DFT results

According to HSE06, AuIrO2 (space group P63/mmc, hexagonal) (on the lattice of AuAlO2) has a theoretical smallest direct gap of 2.614 eV. At the evGW0@r2SCAN level, ordered LiIn0.5Ga0.5Se2 (space group I-4, tetragonal) shows a theoretical smallest direct gap of 3.509 eV. According to PBEsol, AgTlTe (space group P4/nmm, tetragonal) has an energy difference ΔE with respect to the Pnma phase of 13.07 meV atom⁻¹. At the r2SCAN level, Rb4HClBr2 (space group P2/m, monoclinic) (-3% uniaxial strain along [001]) shows an E_strain of 1.517 meV atom⁻¹ and an applied uniaxial stress (σ > 0 for tension) of -0.420 GPa.